Simulation summary

crystal  system  functional  remark  core-level Hf 4f7/2 binding-energy shift (relative to the substrate's own line) [eV]
amorphous HfO₂ with a surface OH density of 6.7 nm⁻²  surface Hf atom (bonded to 6 O, and to F of the adsorbate; 3.3 Å below the adsorbate-free surface's top heavy atom) beside intact adsorbed BF3, adsorbed at an areal density of 0.84/nm²  HSE06 ΔSCF on r2SCAN+rVV10 geometries  its lab check passed, but had no case like this; one small patch, and a learned potential made the glass; a bond of the surface opens; less sure for a transition metal in a compound  0.44